DFT results

Au5Sr4Ge3 (Cm, #8), Zn replacing Au (site 4 of 5), 1 in 15
functional: PET-MAD-S 1.6 (machine-learned potential)
substitution energy: 0.59 eV

V4NiGaC2 (P-6m2), Si substituting for Ga, 1 in 4
functional: TM
remark: doubtful: it includes the strain energy of another functional's geometry
substitution energy: -0.09 eV

Al2NiRh (P4/mmm, #123), Si replacing Al (site 1 of 2), 1 in 12
functional: r²SCAN
substitution energy: 0.78 eV

BiIn2Ni2 (P3m1, #156), Si replacing Bi, 1 in 6
functional: HSE06
remark: doubtful: it includes the strain energy of another functional's geometry
substitution energy: -0.55 eV

rhombohedral MoB2, Re replacing Mo, 1 in 8
functional: LDA
remark: doubtful: it includes the strain energy of another functional's geometry
substitution energy: 0.73 eV

Co3MoSi4 (R3, #146), Ga replacing Si (next to 6 Co, 1 Mo and 6 Si), 1 in 16
functional: r²SCAN
substitution energy: 0.59 eV

β-MoGe2, Mn replacing Mo, 1 in 9
functional: HSE06
substitution energy: 1.76 eV

CdSiP2 (I-42d, #122), Cu replacing Cd, 1 in 8
functional: r2SCAN+SOC
substitution energy: 1.02 eV

Al2CuAg2 (R3m, #160), Pd replacing Cu, 1 in 7
functional: GGA-PBEsol
substitution energy: -1.06 eV

Ga2In5P2As5 (Cm, #8), S replacing P (next to 1 Ga and 3 In), 1 in 6
functional: GGA-PBEsol
substitution energy: -0.12 eV

BaGe7P12 (R-3), Pb substituting for P (site 1 of 2), 1 in 24
functional: GGA-PBEsol
substitution energy: 1.26 eV

LaPt4CuGa2 (R-3m), Zn substituting for Ga, 1 in 8
functional: r²SCAN
substitution energy: 0.51 eV

NbAs2 (C2/m), Zn substituting for As (8-fold site), 1 in 24
functional: TM
remark: doubtful: it includes the strain energy of another functional's geometry
substitution energy: 2.32 eV

Al3FeZr2 (R-3m, #166), Sc replacing Zr, 1 in 8
functional: HSE06
remark: doubtful: it includes the strain energy of another functional's geometry
substitution energy: -0.19 eV

Zn2MgO3 (C222_1, #20), Cu replacing Mg, 1 in 8
functional: r2SCAN+D3(BJ)
substitution energy: 5.13 eV

Hg2CuBS4 (I-4, #82), Ag replacing Hg (site 1 of 2), 1 in 8
functional: GGA-PBEsol
substitution energy: 0.34 eV

BiNa2KBr6 (R3, #146), Li replacing Na (site 2 of 2), 1 in 6
functional: HSE06
substitution energy: 0.24 eV

H2CuSe2O6 (P21/c), Bi substituting for Cu, 1 in 4
functional: PET-OMat-S (machine-learned potential)
remark: not the ground state
substitution energy: -1.06 eV

CdSiAs2 (P-4m2, #115), Al replacing Si, 1 in 8
functional: HSE06
substitution energy: -0.82 eV

Si4CGe3 (P3m1, #156), Sn replacing C, 1 in 4
functional: GGA-PBEsol
substitution energy: -2.70 eV

RhCs3F6 (R-3, #148), Ba replacing Cs (site 1 of 2), 1 in 9
functional: WC
remark: doubtful: it includes the strain energy of another functional's geometry
substitution energy: -1.17 eV

ScInF4 (P-1), Ga substituting for Sc, 1 in 6
functional: GGA-PBEsol
remark: doubtful: it relaxed to a cell whose proportions differ from the given one's by over 8%
substitution energy: 5.20 eV

SrIn2P2 (R-3m), Cd substituting for In, 1 in 14
functional: PET-MAD-S 1.6+D3(BJ) (machine-learned potential)
substitution energy: 0.33 eV

Bi3TaO7 (C2221), W substituting for Ta, 1 in 4
functional: SOGGA
remark: doubtful: it includes the strain energy of another functional's geometry
substitution energy: 3.45 eV